First-principles data

According to optB88-vdW, a vanadium atom occupying a Nb lattice site in orthorhombic Ti3NbGe8 (titanium niobium germanide) (space group C222) (site fraction 1/4) has an average DOS within approximately ±0.4 eV of the Fermi level of 0.355 states/eV per atom.
According to DFT (PBEsol), neutral Ru_Ni (next to 11 Ni and 1 Ru) in tetragonal Ru-Ni compound RuNi8 (space group I4/mmm) (supercell of 27 atoms) (remark: doubtful) has a total spin magnetic moment of the cell of 13.2 Bohr magnetons.
According to r2SCAN meta-GGA, a neutral Au-on-In antisite in Ca3Au2AgIn3 (space group P31m) (27-atom cell, from the pure elements) has a formation enthalpy of -0.11 eV.
At the r2SCAN meta-GGA level, monoclinic MgPb4S4Se (space group C2/m) shows a formation energy per atom of -0.85 eV atom⁻¹.
At the PET-OMat-S (machine-learned potential) level, orthorhombic Ti2MoGe2Si4 (space group C222) shows a lowest q = 0 optical phonon frequency ν_opt (minus sign if imaginary) of 130.0 cm-1.
At the mBEEF level, orthorhombic ZrTaC2 (zirconium tantalum carbide) (space group Pmmn) shows an average DOS within approximately ±0.2 eV of the Fermi level of 0.264 states/eV per atom.
At the HSE06 hybrid DFT level, neutral Va_Ga in triclinic BiGaSe3 (bismuth gallium selenide) (space group P-1) (supercell of 30 atoms) (remark: doubtful) shows a total spin magnetic moment of the cell of 1 Bohr magnetons.
At the rev-vdW-DF2 level, orthorhombic Sn3Ge5C2 (100) (space group Imm2) (d_slab = 7.7 Å) shows an average DOS within approximately ±0.2 eV of the Fermi level of 0.296 states/eV per atom.
At the r²SCAN+SOC level, a neutral Mo-on-Si antisite (10-fold site) in Mo3Si4 (space group I4/mmm) (35-atom cell, Mo-rich) shows a formation enthalpy of 1.95 eV.
According to r²SCAN+rVV10, the (001) surface of FeCo3Ge (space group Cmcm) (4.0 Å film) (remark: doubtful) has a spin polarization near E_F of -27.80 %.
According to DFT (PBEsol), Ir_Rh in tetragonal CdRh2O4 (cadmium rhodium oxide) (space group I41/amd) (site fraction 1/8) has a substitutional energy of 0.77 eV.
At the HSE06 hybrid DFT level, tetragonal Fe-Rh-Ni compound FeRhNi2 (100) (space group I4/mmm) (d_slab = 5.3 Å) shows a theoretical energy band gap of 0.00 eV.
According to DFT-LDA, P_As (site 2 of 2) in tetragonal In4As3Sb (space group I-42m) (site fraction 1/12) has a theoretical HOMO-LUMO gap of 0.000 eV.
At the DFT (PBEsol) level, N_O in tetragonal U4Te3O4 (space group I4/mmm) (25% N substitution) shows an average DOS within approximately ±0.4 eV of the Fermi level of 1.723 states/eV per atom, a spin polarization near E_F of 91.79 %, a total spin magnetic moment of the cell of 8.95 Bohr magnetons and a maximum spin magnetic moment on a single atom of 1.878 Bohr magnetons.
At the DFT (PBEsol) level, cubic BaSiGe (space group P213) shows a theoretical energy band gap of 0.00 eV.
According to DFT (PBEsol), monoclinic InGa3N2As2 (010) (space group Cm) (d_slab = 9.0 Å) has an ionization potential (IP) of 4.50 eV.